| Crystal | Symmetry | System | Theory | Result |
|---|---|---|---|---|
| (111)-oriented In₃CrO₆ surface | #206 | - | HSE06, as a correction to r2SCAN+U+rVV10 | IP (HSE06) 7.21 eV; depth of the HSE06 conduction band minimum below the vacuum level 3.92 eV |
| (112̄0)-oriented LuZnFeO₄ surface | #160 | - | r2SCAN+U | surface formation energy 1.19 J m-2 |
| BaAgIn₄ | #63 | Hᵢ center | r2SCAN meta-GGA | Eb of one added H atom -0.26 eV; excess volume of the cell with one added H atom over the pristine cell 9.5 Å³; change in total cell magnetisation on addition of one hydrogen atom 0.00 μ_B |
| alpha-molybdenum(V) chloride | - | - | r2SCAN+U+rVV10 | incompressibility 14 GPa |